Calculated properties

Sc$_{2}$HfZn$_{5}$ in I4/mmm, no. 139 / r2SCAN / mean net atomic charge of Sc from Bader analysis: 1.39 e / mean net atomic charge of Hf from Bader analysis: 1.25 e / mean net atomic charge of Zn from Bader analysis: -0.81 e
Ca$_{3}$Cu$_{7}$Zn$_{2}$ in R-3m, no. 166 / r2SCAN / elastic tensor component C$_{11}$: 105 GPa / elastic tensor component C$_{12}$: 65.7 GPa / elastic tensor component C$_{13}$: 62.7 GPa / elastic tensor component C$_{33}$: 134 GPa / elastic tensor component C$_{44}$: 30.9 GPa / elastic tensor component C$_{14}$: 4.2 GPa